Calculated properties

Calculations on CHOH adsorbed on Mo(110) precovered with 1.7 PhEt per nm² (1.75 nm² cell, PhEt: ethylbenzene) with rev-vdW-DF2 (remark: the search may have missed a lower arrangement of the layer) yield a d(C_ads–Mo_surf), shortest of 2.14 Å, a d(O_ads–Mo_surf), shortest of 2.33 Å, a d_C–H of the adsorbed species of 1.14 Å, a d_C–O of the adsorbed species of 1.48 Å and a d_O–H of the adsorbed species of 0.98 Å.